First-principles data

Crystal & Symmetry & Case & Functional & Result \\
\hline
MgPt$_5$ & Cmmm & +1.5% uniaxial strain along [100] & r²SCAN & longest Pt–neighbour distance in the first coordination sphere 2.898 Å \\
PtPdSe$_4$ & C2/m & -0.75% biaxial strain in the (100) plane & r2SCAN+D3(BJ) & longest Pt–neighbour distance in the first coordination sphere 2.511 Å; out-of-plane strain ε$_⊥$ for the (100) orientation 1.323 % \\
Sn2PtS3Se3 & Cm & at 1 GPa & r2SCAN+rVV10 & longest Pt–neighbour distance in the first coordination sphere 2.518 Å; ΔV/V$_0$ -3.263 % \\